Simulation summary

crystal	space group	functional	result
SrPdZn3	I4mm, no. 107	r²SCAN	calculated density 6.476 g/cm3; avg. NN distance r_NN 2.704 Å; lattice parameter a 4.339 Å; lattice constant c 10.63 Å; Zn-site bond distance averaged over the first neighbor shell 2.763 Å
LiZrRhPb	F-43m, no. 216	r²SCAN	calculated density 9.762 g/cm3; avg. NN distance r_NN 2.825 Å; lattice parameter a 6.525 Å; average distance from the Pb site to its 8 nearest neighbors 2.825 Å
HfZr2S2Se2Te2	Cm	r²SCAN+D3(BJ)	calculated density 5.747 g/cm3; avg. NN distance r_NN 2.654 Å; lattice parameter a 14.91 Å; b-axis length 3.778 Å; lattice constant c 8.972 Å; interaxial angle β in the conventional cell 106.6 degrees
EuInAlGe2	P3m1, no. 156	PBEsol	calculated density 6.328 g/cm3; avg. NN distance r_NN 2.716 Å; lattice parameter a 4.351 Å; lattice constant c 7.028 Å; average distance from the Eu site to its 6 nearest neighbors 3.052 Å
GaAl6N3As4	C2/m, no. 12	PBEsol	calculated density 4.467 g/cm3; avg. NN distance r_NN 2.127 Å; lattice parameter a 13.22 Å; b-axis length 3.186 Å; lattice constant c 10.22 Å; interaxial angle β in the conventional cell 98.18 degrees
AuPd3	I4/mmm, no. 139	r²SCAN	calculated density 13.78 g/cm3; avg. NN distance r_NN 2.800 Å; lattice parameter a 3.960 Å; lattice constant c 7.932 Å; average distance from the Pd site to its 12 nearest neighbors 2.802 Å
Ti2IrRh3Sn2	C222, no. 21	r²SCAN	calculated density 11.12 g/cm3; avg. NN distance r_NN 2.742 Å; lattice parameter a 5.819 Å; b-axis length 7.356 Å; lattice constant c 5.819 Å; average distance from Rh to its 12 nearest neighbors 2.810 Å
Zr6MoSn	Pm-3, no. 200	r²SCAN	calculated density 7.323 g/cm3; avg. NN distance r_NN 2.820 Å; lattice parameter a 5.570 Å; average distance from the Zr site to its 14 nearest neighbors 3.237 Å